{"compound": "ordered WTe₀.₅Se₁.₅", "space_group": "P6₃/mmc", "method": "HSE06", "calculated minimum direct energy gap [eV]": 1.57, "calculated band gap including spin-orbit coupling [eV]": 1.30}
{"compound": "LaAlN₂", "space_group": "P4/nmm", "method": "HSE06", "calculated minimum direct energy gap [eV]": 1.44, "calculated band gap including spin-orbit coupling [eV]": 0.85}
{"compound": "Ag₃VTe₄", "space_group": "P4̄3m", "method": "HSE06", "calculated minimum direct energy gap [eV]": 1.38}
{"compound": "Ca₁₆La₇BeSb₈O₄₈", "space_group": "P1", "method": "r2SCANh", "calculated minimum direct energy gap [eV]": 1.92, "ρ [g cm⁻³]": 5.11, "formation energy ΔEcp relative to the most competing phases [meV per atom]": 85}
{"compound": "ordered Mg₀.₈Zn₀.₂O", "space_group": "C2/m", "method": "HSE06", "calculated minimum direct energy gap [eV]": 5.51}
{"compound": "MgHfTe₃", "space_group": "R3̄", "method": "HSE06", "calculated minimum direct energy gap [eV]": 1.60}
{"compound": "SrSnAs2", "space_group": "I4/mcm", "method": "HSE06", "calculated minimum direct energy gap [eV]": 1.04}
{"compound": "RbBi3O5", "space_group": "Pc", "method": "PBEsol", "calculated minimum direct energy gap [eV]": 2.09}
{"compound": "Li₂CaO₂", "space_group": "P6₃/mmc", "method": "r2SCAN", "calculated minimum direct energy gap [eV]": 5.09}
{"compound": "TcAs", "space_group": "P2₁3", "method": "HSE06", "calculated minimum direct energy gap [eV]": 1.50, "calculated band gap including spin-orbit coupling [eV]": 1.27}
{"compound": "CaCdSi2N4", "space_group": "I-4", "method": "HSE06", "calculated minimum direct energy gap [eV]": 4.07, "calculated band gap including spin-orbit coupling [eV]": 3.46, "ρ [g cm⁻³]": 4.61, "formation energy ΔEcp relative to the most competing phases [meV per atom]": 84}
{"compound": "NaSr₂I₅", "space_group": "Pbam", "method": "HSE06+D3", "calculated minimum direct energy gap [eV]": 3.77, "ρ [g cm⁻³]": 4.91}